DFT results

Calculations on a neutral missing N atom in Co7InN2 (space group No. 225) with r²SCAN yield a net magnetic moment of the vacancy supercell relative to the pristine supercell of -0.17 μ_B.
Calculations on a neutral missing Mn atom in Cs2F5Mn (space group No. 123) with r2SCAN+U yield a net magnetic moment of the vacancy supercell relative to the pristine supercell of 1 μ_B.
Calculations on a neutral missing Se atom in AgGaHg2Se4 (space group No. 121) with r2SCAN+rVV10 yield a net magnetic moment of the vacancy supercell relative to the pristine supercell of 0.00 μ_B.
With r2SCAN+rVV10, we obtain for a neutral missing Al atom in AgAlMg2Te4 (space group No. 121) a net magnetic moment of the vacancy supercell relative to the pristine supercell of 1 μ_B.
With r2SCAN+rVV10, we obtain for a neutral Cd vacancy in Mg2Cd2Te3Se (space group C2) a net magnetic moment of the vacancy supercell relative to the pristine supercell of 0.00 μ_B.
Calculations on a neutral Mn vacancy in Mn3ClF5 (space group Cmmm) with r2SCAN+U yield a net magnetic moment of the vacancy supercell relative to the pristine supercell of 5 μ_B.
Calculations on a neutral missing In atom in Gd2InPd2 (space group No. 127) with r²SCAN yield a net magnetic moment of the vacancy supercell relative to the pristine supercell of 0.00 μ_B.
Calculations on a neutral missing Bi atom in As2BaBi (space group No. 12) with r2SCAN+rVV10 yield a net magnetic moment of the vacancy supercell relative to the pristine supercell of 0.00 μ_B.
With r²SCAN, we obtain for a neutral missing Fe atom in FeIrSc (space group No. 74) a net magnetic moment of the vacancy supercell relative to the pristine supercell of -2.8 μ_B.
Calculations on a neutral missing Se atom in BiScSe3 (space group No. 11) with r²SCAN yield a net magnetic moment of the vacancy supercell relative to the pristine supercell of 0.00 μ_B.
With r²SCAN, we obtain for a neutral missing O atom in M'-type O4TaY a net magnetic moment of the vacancy supercell relative to the pristine supercell of 0.00 μ_B.
Calculations on a neutral Zn vacancy in Zn2PN3 (space group Cmc21) with r²SCAN yield a net magnetic moment of the vacancy supercell relative to the pristine supercell of 2 μ_B.
Calculations on a neutral missing Cu atom in Cu2RbSe4Ta (space group No. 40) with r²SCAN yield a net magnetic moment of the vacancy supercell relative to the pristine supercell of 0.00 μ_B.
Calculations on a neutral missing Ga atom in GaSeY2 (space group No. 63) with r²SCAN yield a net magnetic moment of the vacancy supercell relative to the pristine supercell of 0.00 μ_B.
With r2SCAN+rVV10, we obtain for a neutral missing Sb atom in SbSe2 (space group No. 12) a net magnetic moment of the vacancy supercell relative to the pristine supercell of 0.00 μ_B.
With r2SCAN+rVV10, we obtain for a neutral missing Te atom in CaTe4Y2 (space group No. 10) (remark: unsure) a net magnetic moment of the vacancy supercell relative to the pristine supercell of 0.00 μ_B.
With r²SCAN, we obtain for a neutral missing Te atom in BiK3Te3 (space group No. 198) a net magnetic moment of the vacancy supercell relative to the pristine supercell of 0.00 μ_B.
Calculations on a neutral missing N atom in N6ScY5 (space group No. 12) with r²SCAN yield a net magnetic moment of the vacancy supercell relative to the pristine supercell of 0.00 μ_B.
With r²SCAN, we obtain for a neutral missing O atom in HfLi2O6W (space group No. 7) a net magnetic moment of the vacancy supercell relative to the pristine supercell of 0.00 μ_B.
With r2SCAN+U, we obtain for a neutral missing O atom in Gd2Mo3O12 (space group No. 15) a net magnetic moment of the vacancy supercell relative to the pristine supercell of 2 μ_B.
Calculations on a neutral missing Ni atom in triclinic BiNiO3 with r2SCAN+U yield a net magnetic moment of the vacancy supercell relative to the pristine supercell of 0.00 μ_B.
Calculations on a neutral missing Zn atom in Al3Rh4Zn (space group No. 47) with r²SCAN yield a net magnetic moment of the vacancy supercell relative to the pristine supercell of 0.00 μ_B.
With r2SCANh, we obtain for a neutral Se vacancy in Mg2SiSe4 (space group Pnma) a net magnetic moment of the vacancy supercell relative to the pristine supercell of 0.00 μ_B.
With r²SCAN, we obtain for a neutral missing Cu atom in AgCuZn2 (space group No. 123) a net magnetic moment of the vacancy supercell relative to the pristine supercell of 0.00 μ_B.